Calculated properties

At the r²SCAN level, the 28 In atoms in amorphous In-Ga-Zn oxide (In:Ga:Zn = 2:2:1) (defect-free, quenched sample 1) (remark: not checked against measurements; a learned potential made the glass) shows a site-to-site standard deviation of the initial-state indium 1s core-level shift of 0.28 eV, a most negative In 1s core-level binding-energy shift from the average (initial-state approximation) of -0.78 eV and a maximum initial-state In 1s CLS (site BE minus the atoms' mean BE) of 0.40 eV.

According to r²SCAN, the 60 In atoms in amorphous indium gallium zinc oxide with an atomic ratio of In:Ga:Zn = 10:1:1 (quenched structure 3, no defects) (remark: not checked against measurements; a learned potential made the glass) has a site-to-site standard deviation of the initial-state indium 1s core-level shift of 0.27 eV, a most negative In 1s core-level binding-energy shift from the average (initial-state approximation) of -0.79 eV and a maximum initial-state In 1s CLS (site BE minus the atoms' mean BE) of 0.64 eV.

At the r²SCAN level, the 24 In atoms in amorphous indium gallium zinc oxide with an atomic ratio of In:Ga:Zn = 2:1:3 (quenched structure 2, no defects) (remark: not checked against measurements; a learned potential made the glass) shows a site-to-site standard deviation of the initial-state indium 1s core-level shift of 0.29 eV, a most negative In 1s core-level binding-energy shift from the average (initial-state approximation) of -0.69 eV and a maximum initial-state In 1s CLS (site BE minus the atoms' mean BE) of 0.43 eV.

At the r²SCAN level, the 24 In atoms in amorphous InGaZnO4 (cooled at 3 K/ps) (defect-free, quenched sample 7) (remark: not checked against measurements; a learned potential made the glass) shows a site-to-site standard deviation of the initial-state indium 1s core-level shift of 0.30 eV, a most negative In 1s core-level binding-energy shift from the average (initial-state approximation) of -0.62 eV and a maximum initial-state In 1s CLS (site BE minus the atoms' mean BE) of 0.59 eV.

At the r²SCAN level, the 12 In atoms in amorphous indium gallium zinc oxide with an atomic ratio of In:Ga:Zn = 1:1:4 (quenched structure 4, no defects) (remark: not checked against measurements; a learned potential made the glass) shows a site-to-site standard deviation of the initial-state indium 1s core-level shift of 0.25 eV, a most negative In 1s core-level binding-energy shift from the average (initial-state approximation) of -0.42 eV and a maximum initial-state In 1s CLS (site BE minus the atoms' mean BE) of 0.38 eV.

According to r²SCAN, the 54 In atoms in amorphous In-Ga-O with In:Ga = 3:1 (quenched structure 3, no defects) (remark: not checked against measurements; a learned potential made the glass) has a site-to-site standard deviation of the initial-state indium 1s core-level shift of 0.26 eV, a most negative In 1s core-level binding-energy shift from the average (initial-state approximation) of -0.79 eV and a maximum initial-state In 1s CLS (site BE minus the atoms' mean BE) of 0.42 eV.

According to r²SCAN, the 36 In atoms in amorphous In-Ga-Zn oxide (In:Ga:Zn = 2:1:1) (defect-free, quenched sample 6) (remark: not checked against measurements; a learned potential made the glass) has a site-to-site standard deviation of the initial-state indium 1s core-level shift of 0.29 eV, a most negative In 1s core-level binding-energy shift from the average (initial-state approximation) of -0.73 eV and a maximum initial-state In 1s CLS (site BE minus the atoms' mean BE) of 0.46 eV.

At the r²SCAN level, the 12 In atoms in amorphous In-Ga-Zn oxide (In:Ga:Zn = 1:3:2) (defect-free, quenched sample 7) (remark: not checked against measurements; a learned potential made the glass) shows a site-to-site standard deviation of the initial-state indium 1s core-level shift of 0.33 eV, a most negative In 1s core-level binding-energy shift from the average (initial-state approximation) of -0.49 eV and a maximum initial-state In 1s CLS (site BE minus the atoms' mean BE) of 0.54 eV.